Crystal	Symmetry	Case	Functional	Remark	Result
NiBi2	C2/m	r2SCAN structure, axes b < c < a	PBEsol + Boltzmann transport with a constant mean free path	the same calculation in r2SCAN missed its lab check; the mean Hall coefficient's sign depends on the scattering that is assumed	Hall carrier density at 295 K from the absolute value of the average Hall coefficient 3.83 ×10²² cm⁻³; 295 K Hall mobility per nm of MFP 0.947 cm²/Vs
methylated a-SiO2 slab modeling SiOCH, bearing 2.8 Si-CH3 groups and 1.4 OH groups per nm²	-	bis(2,4-dimethylpentadienyl)ruthenium adsorbed on a full inhibitor layer of acetic acid (bound by AcOH + OH* → C2H3O2* + H2O; 0.7 per nm²), 1.45 nm² cell	r²SCAN+rVV10	one patch of a glass that a learned potential made; the slab may have a lower form	nearest-neighbour distance from the molecule's H to surface Si 3.00 Å; precursor Ru height above the top non-hydrogen atom of the undisturbed layer 2.1 Å; net Bader charge on the adsorbed molecule 0.01 e
reaction Mo((CH3)3CN)N* → MoN* + (CH3)3CN* on Mo/N-terminated β-Mo2N(001)	-	-	harmonic transition-state theory on RPBE//rev-vdW-DF2	-	base-10 logarithm of the per-site reverse rate constant in s⁻¹ at 300 °C and unit coverages 7.7
amorphous Ta2O5 with 4.7 OH/nm²	-	reaction O-H* + MoO2Cl2 → O-MoO2Cl* + HCl at a full inhibitor layer of (dimethylamino)trimethylsilane (bound by SiMe3(NMe2) + H* → SiC3H9* + C2H7N; 3.9 per nm²), less one molecule per cell,, 1.27 nm² cell	r²SCAN+rVV10	one patch of a glass that a learned potential made; the slab has a lower form	H–Cl distance between the reacting atoms in the transition state 1.45 Å; Mo–O distance between the reacting atoms in the transition state 1.92 Å; O–H distance between the reacting atoms in the transition state 1.34 Å; Mo–Cl distance between the reacting atoms in the transition state 2.93 Å
gas-phase dissociation SbH2(vinyl) → SbH2 + C2H3	-	-	PBE0-D3(BJ)//ωB97X-D3(BJ)	not checked against measurements	bond dissociation energy at 0 K 2.68 eV
Hf/N-terminated HfN(100) with adsorbed HfF	-	-	rev-vdW-DF2	the program warned about an electronic state	minimum bond length from adsorbed-species hafnium to surface nitrogen 2.19 Å; shortest bond from adsorbate Hf to surface Hf 3.16 Å; Hf-F bond length of the adsorbed species 1.94 Å
gaseous Ir(CO)2⁻	-	singlet, anion of: dicarbonyliridium	ωB97X-D3(BJ)	-	distance from central Ir to ligand C 1.829 Å; θ_C-Ir-C 128 deg
one Ne atom on free-standing graphene with a six-atom hole (one ring) whose 6 rim atoms each carry one H	-	at the transition state for passing through	r²SCAN+rVV10	-	highest harmonic vibrational frequency of the guest (sheet fixed) 289 cm^-1; ω_harm of the guest (2nd highest mode, fixed sheet) 254 cm^-1; imaginary wavenumber of the unstable mode along the path with the membrane kept stationary 145 cm^-1
SiH3(NMe2) adsorbed on Si0.5Ge0.5(100)-(2×1), with one Cl on each dimer atom	-	coverage 0.82 per nm², intact	HSE06-D3//r²SCAN+rVV10	not checked against measurements; one random arrangement of the alloy	ΔE_ads (negative means binding) -0.36 eV
indium gallium zinc oxide (InGaZnO4)	No. 10	vacancy–tin complex (V(Zn)–Sn(In)), Ga and Zn ordered in rows, charge 0, spin 1/2, on the In site with 6 O at a mean 2.19 Å, about C1 symmetry, nucleus: O with 2 Ga at 1.87 to 2.17 Å and 2 Zn at 2.00 to 2.02 Å, 2.53 Å from the atom with the most spin	HSE06	this charge is never the stable one	Np↑ − Np↓ in the atom's PAW sphere 0.070 electrons
(Pb, F) co-doped anatase TiO2 (1 Pb_Ti + 2 F_O in 8 f.u.)	-	lowest arrangement found, stress-free, space group P-42m	HSE06 on r²SCAN+rVV10 geometries	not checked against measurements	theoretical Eg 3.31 eV
clean (100) surface of silicon with p(2×2) ordering of buckled dimers	-	surface Si atom (bonded to 3 Si, and to N of the adsorbate; 0.4 Å below the adsorbate-free surface's top heavy atom; one of 2 alike) beside intact adsorbed ZrCp(NMe2)3, coverage 0.85 per nm²	HSE06 ΔSCF on r²SCAN+rVV10 geometries	its lab check passed, but had no case like this; partly dissociated, with a bond stretched by over 18%	Si 2p3/2 core-electron binding energy (CEBE) from the adsorbate-free substrate's vacuum level on a scale anchored to one measured line 104.77 eV; ΔBE(Si 2p3/2) vs. the substrate peak 0.48 eV
TaN(10-11) surface reaction Ta(NH3)Cl4* → Ta(NH2)Cl4* + H* (ε phase, N-terminated slab)	-	-	harmonic transition-state theory on optB88-vdW//rev-vdW-DF2	the same calculation in rev-vdW-DF2 missed its lab check on barriers	lg(k_fwd/s⁻¹) at 200 °C 2.9; lg(k_fwd/s⁻¹) at 300 °C 4.6; lg(k_fwd/s⁻¹) at 400 °C 5.8
the gas-phase dissociative ionization e⁻ + Mo(N2) → Mo + N2⁺ + 2 e⁻	-	-	B2GP-PLYP-D3(BJ)//ωB97X-D3(BJ)	not checked against measurements	thermochemical threshold Eth(0 K) 15.58 eV
gas-phase reaction InH2(NiPr2) → InH2(NHiPr) + propene	-	-	transition-state theory on PBE0-D3(BJ)	not checked against measurements	log10 of the high-pressure-limit unimolecular rate constant k∞ in s⁻¹ at 200 °C -14.7; log10 of the high-pressure-limit unimolecular rate constant k∞ in s⁻¹ at 300 °C -9.7; log10 of the high-pressure-limit unimolecular rate constant k∞ in s⁻¹ at 400 °C -6.2
amorphous In-Ga-Zn oxide (In:Ga:Zn = 3:1:1)	-	In atom (bonded to 6 O; 2.49 Å from the defect) at interstitial H (charge -1; as a hydroxyl; nearest metals In at 2.5 Å, Zn at 2.7 Å, In at 2.7 Å, In at 2.8 Å and In at 3.1 Å)	LAK on r²SCAN geometries	such values missed their lab check, which had only other elements; a learned potential made the glass; it may ionize in a larger cell; metals trap two of the electrons, and in HSE06 such forms are almost never as stable as charge +1; includes a lasting rearrangement of the glass	nuclear quadrupole interaction constant C_Q(¹¹⁵In) -138 MHz
gas-phase ligand exchange Pt(CH3)2(cod) + Si2H6 → PtH(CH3)(cod) + CH3SiH2SiH3	-	cod: 1,5-cyclooctadiene	r²SCAN-D4//ωB97X-D3(BJ)	not checked against measurements	reaction enthalpy ΔHr (298 K) -34.0 kJ/mol
VF3	R-3c	-	r²SCAN+rVV10//rev-vdW-DF2	open d shells are described poorly without a U; only collinear orders in a small cell were searched	total magnetic moment per formula unit 2 μB; maximum on-site magnetic moment 1.84 μB
rock-salt SnAs	Fm-3m	-	PBEsol + Boltzmann transport	the same calculation in r2SCAN missed its lab check; the phonons aren't converged	phonon-limited electrical resistivity at 295 K 7.45 micro-ohm cm; phonon-limited electrical resistivity at 373 K 9.54 micro-ohm cm; phonon-limited electrical resistivity at 673 K 17.5 micro-ohm cm
gas-phase dissociative electron attachment e⁻ + Zr(MeCp)(OMe) → Zr(MeCp)⁻ + OCH3	-	-	PBE0-D3(BJ)//ωB97X-D3(BJ)	not checked against measurements	thermochemical threshold Eth(0 K) 4.33 eV
niobium–molybdenum neutral-atom pair in isolation	-	lowest electronic state found, head-on collision, by centre-of-mass energy	scalar-relativistic PBE0	not checked against measurements	closest-approach distance at 1 eV 1.634 Å; closest-approach distance at 3 eV 1.579 Å; closest-approach distance at 10 eV 1.472 Å; closest-approach distance at 30 eV 1.321 Å; closest-approach distance at 100 eV 1.110 Å; closest-approach distance at 300 eV 0.902 Å
vapor-phase oxidative addition (OA) step IrCl3 + H2 → IrH2Cl3	-	-	transition-state theory with Eckart tunneling on PBE0-D3(BJ)//ωB97X-D3(BJ)	the same calculation in ωB97M-V missed its lab check on rates; a lower saddle may exist; needs a change of spin, so may be far slower; overstated, as the saddle lies below the reactants; may be far slower at low pressure; strong spin-orbit coupling is left out	log10(k∞/cm³ molecule⁻¹ s⁻¹) at 100 °C on the triplet surface -8.9; log10(k∞/cm³ molecule⁻¹ s⁻¹) at 200 °C on the triplet surface -9.1; log10(k∞/cm³ molecule⁻¹ s⁻¹) at 300 °C on the triplet surface -9.4; log10(k∞/cm³ molecule⁻¹ s⁻¹) at 400 °C on the triplet surface -9.6
zinc-blende boron monophosphide	No. 216	tantalum atom occupying a boron lattice site (Ta(B)), charge +2, Ta relaxed off the site	HSE06	from a small supercell, whose images affect the defect strongly	Ta self-force constant along the softest principal axis 11.1 eV/Å²; on-site IFC of Ta (intermediate axis) 34.1 eV/Å²; maximum principal value of the onsite force-constant tensor Φii of the tantalum atom 34.1 eV/Å²
a-In–Ga–Zn–O with cation ratio In:Ga:Zn = 5:1:6	-	Zn atom (neighbours O at 1.95, 1.99, 2.02 and 2.04 Å; nearest metal Ga at 3.11 Å), defect-free, quenched sample 4	HSE06 ΔSCF on r²SCAN geometries	not checked against measurements; a learned potential made the glass	zinc 2p core-level binding energy minus its mean value in the film without defects -0.28 eV